Simulation summary

## ScNiCu2 in I-4m2, No. 119
DFT-r2SCAN results
real part of the dielectric function at 633 nm: 2.9
imaginary dielectric function ε2(633 nm): 25

## TaWSe4 in P-6m2, No. 187
r2SCAN+rVV10 results
real part of the dielectric function at 633 nm: 12
imaginary dielectric function ε2(633 nm): 3.8

## Y4SnAsTe2 in P2/m, No. 10
r2SCAN+rVV10 results
real part of the dielectric function at 633 nm: 6.5
imaginary dielectric function ε2(633 nm): 9.1

## Ca3Ag3AsP2 in P-62m, No. 189
DFT-r2SCAN results
real part of the dielectric function at 633 nm: 14
imaginary dielectric function ε2(633 nm): 5.5

## Sr2Pt3 in Cmce, No. 64
DFT-r2SCAN results
real part of the dielectric function at 633 nm: 3.2
imaginary dielectric function ε2(633 nm): 12

## Ba2Zn17 in R-3m, No. 166
DFT-r2SCAN results
real part of the dielectric function at 633 nm: -17
imaginary dielectric function ε2(633 nm): 35

## Hf4ZnGa3 in Pmm2, No. 25
DFT-r2SCAN results
real part of the dielectric function at 633 nm: -2.9
imaginary dielectric function ε2(633 nm): 13

## Sc5Rh4Au in P4/mmm, No. 123
DFT-r2SCAN results
real part of the dielectric function at 633 nm: -6.0
imaginary dielectric function ε2(633 nm): 8.2